monoclinic HfO2 [#14], point defect Cr_Hf, net magnetization 3 μB (q = -1), 4 μB (q = -2) by HISS (remark: such values missed their lab check) -> Eem for electron capture at q = -1 (vertical, if radiative) 0.05 eV, vertical excitation energy from the defect level to the CBM, initial charge state -2 3.76 eV